- antifluorite Li2Te [Fm-3m]: HSE06+D3 theoretical least direct gap 4.44 eV